Calculated properties

Task: estimate the r²SCAN result for Tb2Ti2O7 in Fd-3m (remark: without LO-TO splitting).
Answer: maximum zone-center phonon frequency (no LO-TO splitting) 780 cm⁻¹

Measurements on HgSe (F-43m) find a thermal conductivity of 0.01 W/(cm K) (300 K, lattice part).
Task: estimate the r2SCAN+rVV10 result for cinnabar-type HgSe in P3221 (at 300 K).
Answer: lattice contribution to the thermal conductivity 0.66 W/mK, isotope-pure lattice thermal conductivity (LTC) 0.66 W/mK, lattice thermal conductivity κL for 100 nm grains 0.57 W/mK, lattice thermal diffusivity 0.43 mm²/s, isochoric heat capacity per unit volume 1.54 MJ/(m³ K) and Cv-weighted anharmonic phonon linewidth as % of frequency 4.1

Q: What does r2SCAN + SOC give for holes in La2Al4O9 in Pbam (remark: The holes are so heavy that they may hop rather than move in bands, which the calculation assumes)?
A: The thermopower at 300 K for a doping level of 1e+18 cm⁻³ is 765 μV K⁻¹, the thermopower at 300 K for a doping level of 1e+19 cm⁻³ is 567 μV K⁻¹, the thermopower at 300 K for a doping level of 1e+20 cm⁻³ is 369 μV K⁻¹ and the thermopower at 300 K for a doping level of 1e+21 cm⁻³ is 174 μV K⁻¹.

Q: What does r2SCAN and HSE06 give for PdSnF6 in No. 163?
A: The wavenumber of the highest-lying longitudinal polar phonon is 626 cm⁻¹.

Q: What does r²SCAN give for YSc2AlS6 in R3 (at 600 K)?
A: The a-axis lattice thermal conductivity of a single 100 nm grain is 1.4 W/mK, the κL along b in a single 100 nm grain is 1.4 W/mK and the lattice contribution to the thermal conductivity along c within one grain of size 100 nm is 1.6 W/mK.

Q: What does r²SCAN give for MgGaCrS4 in No. 74?
A: The average on-site harmonic force constant for magnesium is 114 N/m, the average on-site harmonic force constant for gallium is 109 N/m, the average on-site harmonic force constant for chromium is 191 N/m and the average on-site harmonic force constant for sulfur is 141 N/m.

Task: estimate the r²SCAN result for Ba3CaTa2O9 in P-3m1.
Answer: shortest Ta–O bond length 1.91 Å, shortest Ca–O bond length 2.27 Å and shortest Ba–O bond length 2.92 Å

Q: What does r²SCAN give for Mo2GaC MAX phase in No. 194?
A: The maximum phonon frequency is 647 cm⁻¹, the DOS-weighted average phonon frequency ωav is 272 cm⁻¹, the first-moment Debye temperature is 521 K, the largest phonon band gap is 240 cm⁻¹, the phonon zero-point energy EZP is 50.5 meV atom⁻¹ and the specific heat cv at 298 K is 0.307 J/g·K.

Task: estimate the r2SCAN+U+rVV10 result for alpha-VO(SO4) in P4/n (at 300 K).
Answer: lattice contribution to the thermal conductivity 14 W/mK, isotope-pure lattice thermal conductivity (LTC) 14 W/mK, lattice thermal conductivity κL for 100 nm grains 9.3 W/mK, lattice thermal diffusivity 5.7 mm²/s, isochoric heat capacity per unit volume 2.38 MJ/(m³ K) and Cv-weighted anharmonic phonon linewidth as % of frequency 0.98

In the lab, Ba2PrSbO6 (Fm-3m) shows a density of 6.676 g/cm³.
Task: estimate the r²SCAN result for Ba2PrSbO6 in No. 148 (remark: 4f levels left out).
Answer: energy above the convex hull 0.0 meV atom⁻¹, mass density 6.57 g/cm3 and E_form (SOC) -2.824 eV atom⁻¹

Q: What does r²SCAN give for YScSi2O7 in No. 5 (temp. 300 K)?
A: The lattice contribution to the thermal conductivity is 7.3 W/mK, the isotope-pure lattice thermal conductivity (LTC) is 7.4 W/mK, the lattice thermal conductivity κL for 100 nm grains is 4.8 W/mK, the lattice thermal diffusivity is 3.2 mm²/s, the isochoric heat capacity per unit volume is 2.29 MJ/(m³ K) and the Cv-weighted anharmonic phonon linewidth as % of frequency is 1.5.

Task: estimate the r2SCAN + SOC result for holes in Pb3Ga3Ge2SbO14 in P321.
Answer: thermopower at 900 K for a doping level of 1e+18 cm⁻³ 743 μV K⁻¹, thermopower at 900 K for a doping level of 1e+19 cm⁻³ 545 μV K⁻¹, thermopower at 900 K for a doping level of 1e+20 cm⁻³ 347 μV K⁻¹ and thermopower at 900 K for a doping level of 1e+21 cm⁻³ 153 μV K⁻¹

Task: estimate the HSE06 + SOC result for conduction-band electrons in AgZnPO4 in No. 14.
Answer: thermopower at 600 K for a doping level of 1e+18 cm⁻³ -492 μV K⁻¹, thermopower at 600 K for a doping level of 1e+19 cm⁻³ -297 μV K⁻¹ and thermopower at 600 K for a doping level of 1e+20 cm⁻³ -124 μV K⁻¹

Task: estimate the HSE06 + SOC result for CaYAgSe3 in No. 11.
Answer: intrinsic Seebeck coefficient at 900 K with DOS scattering -710 μV K⁻¹

Task: estimate the HSE06 + SOC result for Sr2AuSb in No. 225.
Answer: σ/τ (undoped, 600 K) 0.017 ×10¹⁸ per Ω m s and σ/τ (undoped, 900 K) 0.35 ×10¹⁸ per Ω m s

Task: estimate the r2SCAN+rVV10 result for C16H20CuN4O6 in No. 2 (remark: has imaginary modes; without LO-TO splitting).
Answer: maximum zone-center phonon frequency (no LO-TO splitting) 3768 cm⁻¹

Q: What does HSE06 + SOC give for conduction-band electrons in Sc2(CN2)3 in No. 167?
A: The maximum PF/τ at 300 K is 36 ×10¹⁰ W/(m K² s), the maximum PF/τ at 600 K is 41 ×10¹⁰ W/(m K² s) and the maximum PF/τ at 900 K is 45 ×10¹⁰ W/(m K² s).

Q: What does r²SCAN give for Ca2GeO4 in No. 14 (remark: without LO-TO splitting)?
A: The maximum zone-center phonon frequency (no LO-TO splitting) is 822 cm⁻¹.

Task: estimate the r²SCAN result for Sr2InRuO6 in No. 14.
Answer: rms displacement of Sr along the a axis at 298 K 0.085 Å, √⟨u_b²⟩ of Sr at 298 K 0.088 Å, u_rms,∥c(Sr, 298 K) 0.085 Å, rms displacement of In along the a axis at 298 K 0.061 Å, √⟨u_b²⟩ of In at 298 K 0.060 Å and u_rms,∥c(In, 298 K) 0.063 Å

Task: estimate the r2SCAN + SOC result for Rh2O3 in Pbcn (remark: The undoped crystal's own electrons and holes change the coefficient by 10 μV/K or more up to 10¹⁸ per cm³ at 600 K and up to 10¹⁹ at 900 K, and the second set's often at heavier doping and lower temperature too. Those values, of which some even have their sign reversed, hang on the gap, and on giving electrons and holes the same relaxation time. r2SCAN usually makes a gap too narrow. HSE06 gives these bands a gap of 2.53 eV).
Answer: Seebeck coefficient at zero doping and T = 600 K -452 μV K⁻¹ and Seebeck coefficient at zero doping and T = 900 K -348 μV K⁻¹

Q: What does r2SCAN+rVV10 give for PtCr2O8 in No. 12 (temp. 300 K)?
A: The a-axis lattice thermal conductivity of a single 100 nm grain is 2.2 W/mK, the κL along b in a single 100 nm grain is 5.5 W/mK and the lattice contribution to the thermal conductivity along c within one grain of size 100 nm is 0.86 W/mK.

Task: estimate the r2SCAN+U result for AgFeV2O7 in No. 2.
Answer: frequency-pressure slope of the highest phonon mode 2.2 cm-1/GPa, −d ln ω_max/d ln V 0.20 and K0 87 GPa

Task: estimate the r²SCAN result for Ba3Si6O12N2 in P-3 (at 600 K).
Answer: frequency below which phonons contribute 50% of κL in 100 nm grains 106 cm⁻¹ and frequency below which phonons contribute 90% of κL in 100 nm grains 614 cm⁻¹

Task: estimate the r²SCAN result for HfB2O5 in P21/c.
Answer: mean phonon frequency ⟨ω⟩ for Hf atoms 163 cm⁻¹, mean phonon frequency ⟨ω⟩ for B atoms 860 cm⁻¹ and mean phonon frequency ⟨ω⟩ for O atoms 585 cm⁻¹